Computed values

Within r2SCAN+U, MgV₃O₄ [R3m] is found to have a maximum local magnetic moment of 2.16 μ_B, a spontaneous magnetization of 0.00 T and a ferromagnetic stabilization energy relative to the lowest competing magnetic order of -426.4 meV per magnetic atom.